At the r2SCAN on r2SCAN+rVV10 geometries level, a surface Cu atom (bonded to 9 Cu, and to Si of the adsorbate; level with the adsorbate-free surface's top heavy atom; one of 3 alike) beside reacted SiCl2 (split into ClSi (on Cu) and Cl (on Cu)) on adsorbate-free Cu(111) (areal coverage of 1.14 per square nanometer) (remark: other products may be lower) shows a Bader charge on Cu in the ground state of -0.14 e and a QTAIM charge of Cu in the presence of the core hole, including the hole's charge of 0.38 e.